First-principles data

## GaGe2Bi (I-42d)
r2SCAN+rVV10 results
calculated electronic band gap: 0.0 eV

## pyrite-type OsSe₂(210) surface
r2SCAN+rVV10 results
surface formation energy: 1.8 J/m^2